Computed values

[DFT (LDA)] KNaO4Zn3 (space group Cm, No. 8) (remark: doubtful: it includes the strain energy of another functional's geometry): formation energy from the elements = -1.82 eV/atom
[PET-OMat-S (machine-learned potential)] PdSi3 (space group Pmmn): lowest optical phonon frequency at Γ (imaginary shown as negative) = -64.47 cm^-1
[DFT-HSE06] CO2 (space group P2_1/c, No. 14): average electron effective mass = 5.62 mₑ
[DFT-HSE06] HgZn3S4 (space group Amm2), Ima2 order: computed E_g = 2.15 eV
[rev-vdW-DF2] Bi5S4SbTe5 (space group P3m1, No. 156), -1% (0001) biaxial strain: V/N = 30.0 Å³/atom
[MS-B86bl] CaSc2Te4 (space group I422, No. 97): average electron effective mass = 1.06 mₑ
[DFT-HSE06] Ba2HfSSeTe2 (space group Immm, No. 71), -0.8% (010) biaxial strain: lattice constant a = 4.926 Å, unit-cell edge length b = 5.219 Å, unit-cell parameter c = 17.39 Å, mass per unit volume = 6.087 g/cm3, ⟨d_NN⟩ = 2.873 Å, shortest S–neighbor distance in the first coordination shell = 2.463 Å
[DFT-PBEsol] CoPt5Zn4 (space group P4/mmm): near-Fermi-level density of states (DOS, window half-width ≈ 0.2 eV) = 0.440 states/eV per atom, DOS spin polarization near E_F = -41.01 %, largest local spin magnetic moment μ_spin = 1.994 μB
[DFT-PBEsol] Al2Sn4Sr3 (space group C2/m, No. 12): near-Fermi-level density of states (DOS, window half-width ≈ 0.2 eV) = 0.163 states/eV per atom, Voigt–Reuss–Hill shear modulus = 22.20 GPa, Young's modulus (Voigt–Reuss–Hill average) = 56.48 GPa, VRH Poisson's ratio = 0.272, polycrystalline P-wave velocity = 3.727 km/s, polycrystalline shear wave velocity = 2.086 km/s
[PET-OMAD-S (machine-learned potential)] Sc2PdCu (space group Fm-3m): formation energy from the elements = -0.60 eV/atom
[r²SCAN+D3(BJ)] Cl2O2S (space group Fdd2, No. 43), 1 GPa (remark: doubtful: it relaxed to a cell whose proportions differ from the given one's by over 8%): V/N = 19.2 Å³/atom
[PET-OMat-S (machine-learned potential)] CrCs2F5 (space group P4/mmm, No. 123): Voigt–Reuss–Hill shear modulus = 12.08 GPa, Young's modulus (Voigt–Reuss–Hill average) = 30.55 GPa, highest zone-center phonon frequency of the computed cell = 531.9 cm^-1, VRH Poisson's ratio = 0.264, polycrystalline P-wave velocity = 3.169 km/s, polycrystalline shear wave velocity = 1.795 km/s
[MACE-MPA-0 (machine-learned potential)] Al4MnNi5 (space group P4/mmm, No. 123): Voigt–Reuss–Hill shear modulus = 62.84 GPa, Young's modulus (Voigt–Reuss–Hill average) = 166.8 GPa, elastic stiffness constant C11 = 193.2 GPa, elastic stiffness constant C12 = 150.3 GPa, elastic stiffness constant C13 = 141.6 GPa, elastic stiffness constant C33 = 196.4 GPa
[DFT (LDA)] Cs3AuGe4 (space group Pmmn), -0.5% uniaxial strain along [010]: average electron effective mass = 0.72 mₑ
[DFT-PBEsol] MgO6P2 (space group P-31m, No. 162): compression modulus = 178 GPa
[DFT-r2SCAN] CoMg5Ni2O8 (space group P4/mmm, No. 123) (remark: not the ground state): mass per unit volume = 4.758 g/cm3, ⟨d_NN⟩ = 2.085 Å, lattice constant a = 4.192 Å, unit-cell parameter c = 8.457 Å, average nearest-neighbor distance at the 6-coordinate Co site = 2.118 Å
[TASK] VPt3 (space group P63/mmc), spins ferromagnetic: near-Fermi-level density of states (DOS, window half-width ≈ 0.2 eV) = 1.054 states/eV per atom, DOS spin polarization near E_F = 55.22 %, largest local spin magnetic moment μ_spin = 1.764 μB; vs experimental value: VPt3 (phase not stated): ordered moment = 1 μB (for V, 1.7 K, atomically ordered)
[DFT-PBEsol] SrZn5Te6 (space group C2/m): computed E_g = 0.28 eV
[DFT-PBEsol] Mn23Si6 (space group Fm-3m, No. 225), 1.5 GPa: lattice constant a = 10.95 Å, mass per unit volume = 7.248 g/cm3, ⟨d_NN⟩ = 2.255 Å, average nearest-neighbor distance at the 8-coordinate Si site = 2.271 Å
[MACE-MPA-0 (machine-learned potential)] Ir8Ru (space group I4/mmm, No. 139): V/N = 14.3 Å³/atom
[DFT (LDA)] Heusler Co2FeGe (space group Fm-3m, No. 225), (110) in-plane biaxial strain of -3%, no out-of-plane cell relaxation (remark: doubtful: the average over energy may be far from the value at the Fermi level itself, and can even change the other way): near-Fermi-level density of states (DOS, window half-width ≈ 0.2 eV) = 1.417 states/eV per atom
[DFT-r2SCAN] PuPd3C (space group Pm-3m) (remark: doubtful; without LO-TO splitting): top zone-centre optical mode = 373 cm^-1
[DFT-PBEsol] CrPt3 (space group I4/mmm), spins alternating (100) planes: mass per unit volume = 18.40 g/cm3, ⟨d_NN⟩ = 2.716 Å
[DD-r²SCANH] 2H delafossite AgAlO2, +1.2% (11-20) biaxial strain: computed lowest direct bandgap = 4.282 eV, 50th-percentile optical transition energy = 7.013 eV
[PET-MAD-S 1.6 (machine-learned potential)] tetragonal Br3CsPb, ε_[001] = -2%, uniaxial: elastic strain energy = 2.237 meV atom⁻¹, applied uniaxial stress (σ > 0 for tension) = -0.879 GPa
[DFT-r2SCAN] Ca3O6Sc2 (space group I4/mmm, No. 139), at the lattice parameters of Ca3Al2O6: harmonic average of the effective mass of holes over crystal directions = 1.093 mₑ
[PBEsol+DMFT] AlCo2NiPt2 (space group C2/m, No. 12), ε_[001] = -1.5%, uniaxial: computed E_g = 0.00 eV
[r²SCAN+D3(BJ)] C6H4ClNO2 (space group P1), at 6 GPa: computed E_g = 2.90 eV
[DFT-r2SCAN] In2Ta3Te6 (space group R32, No. 155): formation energy from the elements = -0.33 eV/atom
[DFT-r2SCAN] In4Ni3PdSr4 (space group Pm, No. 6), -1% (010) biaxial strain: V/N = 23.5 Å³/atom
[DFT-PBEsol] PdNiIn4 (space group P4/mmm): compression modulus = 93 GPa
[BEEF-vdW] body-centered cubic Ag3O4P, +2.25% (001) biaxial strain: computed lowest direct bandgap = 0.433 eV